DFT results

Task: estimate the PBEsol result for ordered CuIn0.5Al0.5O2 (space group P-3m1, no. 164) (+1.6% biaxial strain in the (0001) plane, other dimensions held).
Answer: mean electron mass 0.52 m_e

Task: estimate the PET-MAD-S 1.6 (machine-learned potential) result for ordered AlP0.25As0.75 (space group Cm, no. 8).
Answer: bulk modulus 70 GPa

Q: What does PET-OMAD-S+D3(BJ) (machine-learned potential) give for In1 N4 Sc2 Y1 (space group R-3m, no. 166) (+1% biaxial strain in the (10-10) plane)?
A: The volume is 12.1 Å³/atom.

Q: What does PBE give for ordered BaZr0.5Ti0.5O3 (space group Amm2, no. 38) (+0.5% uniaxial strain along [100])?
A: The lattice constant a is 8.208 Å, the lattice constant b is 5.924 Å, the lattice constant c is 5.968 Å, the density is 5.833 g/cm³, the mean distance to the nearest neighbour is 2.145 Å and the shortest distance from Ti to its first shell of neighbours is 1.842 Å.

Task: estimate the PBE result for L12 MnNi3 (space group Pm-3m) (-0.75% biaxial strain in the (001) plane).
Answer: density of states within about 0.2 eV of the Fermi level 0.980 states/eV per atom, mean Fermi velocity 2.705 10⁵ m/s, spin polarisation near the Fermi level 1.38 %, largest spin moment on one atom 3.169 μB, energy relative to the unstrained cell 1.079 meV/atom and mean in-plane stress, positive in tension -1.852 GPa
In experiments on unstrained MnNi3 (Pm-3m), the ordered moment is 3.2 μB (for Mn, ordered alloy).

Q: What does LDA give for B2 N1 P1 (space group R3m, no. 160)?
A: The shear modulus (Hill average) is 197.6 GPa, the Young's modulus (Hill average) is 461.6 GPa, the elastic constant C11 is 469.8 GPa, the elastic constant C12 is 99.57 GPa, the elastic constant C13 is 81.53 GPa and the elastic constant C33 is 637.2 GPa.

Q: What does PBEsol give for Fe6 Ge3 Li1 Sn1 (space group R3m, no. 160) (-2.4% biaxial strain in the (0001) plane)?
A: The lattice constant a is 4.932 Å, the lattice constant c is 19.85 Å, the density is 8.087 g/cm³, the mean distance to the nearest neighbour is 2.432 Å, the shortest distance from Fe to its first shell of neighbours is 2.400 Å and the longest distance from Fe to its first shell of neighbours is 3.073 Å.

Task: estimate the PBEsol result for a sheet of Ge1 Se1 (-1.5% biaxial strain in its plane).
Answer: mean distance to the nearest neighbour 2.511 Å, height between the outermost atoms 2.683 Å, shortest distance from Se to its first shell of neighbours 2.511 Å and longest distance from Se to its first shell of neighbours 2.664 Å

Q: What does PBEsol give for Al6 Co1 Ru3 (space group P3m1, no. 156) (-0.5% uniaxial strain along [1-100])?
A: The lattice constant a is 4.115 Å, the lattice constant c is 10.04 Å, the density is 5.891 g/cm³, the mean distance to the nearest neighbour is 2.469 Å, the shortest distance from Ru to its first shell of neighbours is 2.463 Å and the longest distance from Ru to its first shell of neighbours is 2.845 Å.

Q: What does PBEsol give for ordered Ta0.5Nb0.5N (space group P-6, no. 174) (+3% biaxial strain in the (0001) plane)?
A: The lattice constant a is 5.339 Å, the lattice constant c is 5.711 Å, the density is 10.67 g/cm³, the mean distance to the nearest neighbour is 2.108 Å, the shortest distance from N to its first shell of neighbours is 2.070 Å and the longest distance from N to its first shell of neighbours is 2.193 Å.

Q: What does PBE give for rock salt VC (space group Fm-3m, no. 225)?
A: The lattice constant a is 4.162 Å, the density is 5.800 g/cm³ and the mean distance to the nearest neighbour is 2.081 Å.
Experimentally, it has a = 4.18 Å (NaCl type) and a density of 5.77 g/cm³ (face-centred cubic).

Task: estimate the revTPSS result for Al1 Pb1 Zn1 (space group P4mm, no. 99) (remark: doubtful: it includes the strain energy of another functional's geometry).
Answer: energy of formation 0.27 eV/atom

Q: What does PBE give for Al2 As2 Ga1 P1 (space group P3m1, no. 156) (+1.5% uniaxial strain along [0001], other dimensions held) (remark: without LO-TO splitting)?
A: The top optical phonon is 391 cm-1.

Q: What does PET-OMAD-S (machine-learned potential) give for ordered Ge0.75Si0.25 (space group P-4m2, no. 115)?
A: The elastic constant C44 is 53.06 GPa, the Poisson's ratio (Hill average) is 0.246, the Vickers hardness (empirical estimate) is 6.451 GPa, the longitudinal speed of sound in a polycrystal is 5.226 km/s, the transverse speed of sound in a polycrystal is 3.031 km/s and the elastic Debye temperature is 357.6 K.

Task: estimate the PBE result for B1 C1 Si4 Ti12 (space group P-62m, no. 189) (-1.6% biaxial strain in the (0001) plane).
Answer: density of states within about 0.4 eV of the Fermi level 0.619 states/eV per atom, energy relative to the unstrained cell 7.779 meV/atom and mean in-plane stress, positive in tension -5.294 GPa

Task: estimate the optB88-vdW result for ordered NiGe0.25Si0.75 (space group Pm, no. 6) (+2.25% shear strain between [001] and [100]).
Answer: density of states within about 0.2 eV of the Fermi level 0.307 states/eV per atom, energy relative to the unstrained cell 2.387 meV/atom and shear stress 2.658 GPa